Simulation summary

diamond cubic Si, selenium–gold complex (SeSi–AuSi), charge 0, spin 1/2, about Cs symmetry, nucleus: Si with 4 Si at 2.36 to 2.37 Å, 3.79 Å from the atom with the most spin, mean of 2 alike by HSE06 (remark: sensitive to the k-mesh; the isotropic part lacks core polarization) → principal ²⁹Si hyperfine value (smallest in size) -20.1 MHz, principal ²⁹Si hyperfine value (middle in size) -21.8 MHz, principal ²⁹Si hyperfine value (largest in size) -32.8 MHz
amorphous oxide of Ga and Zn in the atomic ratio 5:1, O atom (bonded to 3 Ga at 1.85 to 1.89 Å) (the 3rd highest in coupling of 3 such), quenched sample no. 6, free of defects by r²SCAN with semicore states (remark: such values missed their lab check; a learned potential made the glass) → quadrupole coupling C_Q of ¹⁷O 5.04 MHz
hydroxylated (101) surface of α-cristobalite SiO2, 4.9 OH nm⁻², all single silanols, reaction O-Sb(OEt)2* + H → O-Sb(OEt)(OCHMe)* + H2 (hydrogen abstraction by a radical; following O-H* + Sb(OEt)3 → O-Sb(OEt)2* + EtOH; the grafted Sb is bonded to one O of the surface), slab model with a 1.63 nm² lateral cell by r²SCAN+rVV10 (remark: not checked against measurements) → activation barrier (from the adsorbed state) 0.02 eV, transition-state energy (relative to the separated reactants) -0.05 eV, reverse barrier (from the adsorbed products) 0.51 eV, overall barrier (largest rise from any state to a later one, desorption included) 0.06 eV
Ti5Si3 (space group No. 193), substitutional iridium on the titanium site (IrTi), lowest-energy inequivalent site by optB86b-vdW on r²SCAN geometries (remark: not checked against measurements) → solution energy (against bulk Ir and bulk Ti) 0.05 eV
2-atom Ta cluster on TiN(111) terminated by a complete F layer at the positions of the next N layer, lowest-energy configuration found, surface reaction allowed by r²SCAN+rVV10 (remark: this method missed its lab check; it reacts with the surface, and a lower structure may well be missing; an idealized termination) → binding energy per atom against isolated adatoms (positive if bound) 1.16 eV, energy per atom relative to the bulk metal 3.07 eV, binding energy per atom against free atoms (positive if bound) 5.23 eV
gaseous Co(tBu-dad)2, name: bis(1,4-di-tert-butyl-1,4-diazabutadiene)cobalt by ωB97M-V//ωB97X-D3(BJ) (remark: spin-contaminated) → change in the cation's energy on relaxing from the neutral's geometry -0.44 eV, change in the anion's energy on relaxing from the neutral's geometry -0.25 eV
reactant complex of the gas-phase ligand exchange SiH2(CH3)(N(CH3)2) + AlH3 → SiH3N(CH3)2 + AlH2(CH3), calculated as a singlet by PBE0-D3(BJ)//ωB97X-D3(BJ) (remark: not checked against measurements) → enthalpy at 298 K relative to the separated reactants -120.5 kJ/mol
amorphous InGaZnO_x (In/Ga/Zn molar ratio 5/1/6), In atom (bonded to 5 O at 2.09 to 2.29 Å), quenched sample no. 6, free of defects by LAK on r²SCAN geometries (remark: such values missed their lab check, which had only other elements; a learned potential made the glass) → quadrupole coupling C_Q of ¹¹⁵In 205 MHz
RuCl2(CO)3 on Zn-precovered Ru(0001) (15.7 Zn/nm²), slab area 1.59 × 10⁻¹⁴ cm² per cell by r²SCAN+rVV10//rev-vdW-DF2 (remark: the same calculation in rev-vdW-DF2 missed its lab check on clean surfaces; it may split as it lands; an adsorbed state may be short-lived; the clean surface's cell may differ in width) → change in adsorption energy from the clean surface (positive if weaker) 2.70 eV
TiSi (space group No. 62), dissolved La, chemical potentials bounded by the elemental phases or spontaneous vacancy formation, competing compounds not considered by RPBE on r²SCAN geometries (remark: the same calculation in r2SCAN missed its lab check; this route is in doubt) → equilibrium activation energy of diffusion by Si vacancies, from its most stable site (Ti-rich) 2.38 eV, equilibrium activation energy of diffusion by Si vacancies, from its most stable site (Si-rich) 6.82 eV
reaction SiH2I2* → SiH2I* + I* on Ni-terminated δ-Ni2Si(100) (axes b < a < c) precovered with 5.7 I per nm², slab area 1.05 × 10⁻¹⁴ cm² per cell by harmonic transition-state theory on rev-vdW-DF2 (remark: this method missed its lab check on clean surfaces' barriers; an adsorbed state may be short-lived; a lower path, on which other bonds change too, may exist) → log10 of the forward rate constant in s⁻¹ (200 °C) 3.1, log10 of the forward rate constant in s⁻¹ (300 °C) 4.8, log10 of the forward rate constant in s⁻¹ (400 °C) 5.9, log10 of the backward rate constant in s⁻¹ (300 °C, per site at unit coverages) 2.9
4H-SiC, nitrogen–sulfur complex (N(i)–S(C)), h configuration on the C sublattice, M(q = +1) = 0 μ_B, M(q = 0) = 1 μ_B, with the q = 0 state metastable by r²SCAN + one-dimensional multiphonon theory with HSE06 coupling (remark: one charge is never the lowest (negative U); from an extrapolated curve; near or past the s-wave limit, so it only shows fast capture; such values missed their lab check badly, and real capture can be far faster) → direct multiphonon capture cross-section at 300 K (electron capture at charge +1) 1.6e-13 cm²